Ti3B2Si in P6_3/mmc, N_{B}, 25% N
functional: SCAN
density of states within about 0.4 eV of the Fermi energy: 0.436 states/eV per atom

SnTi2ZrTe8 in P2/m, Al_{Sn}, 1 in 4
functional: PBE+D3(BJ)
density of states within about 0.4 eV of the Fermi energy: 0.495 states/eV per atom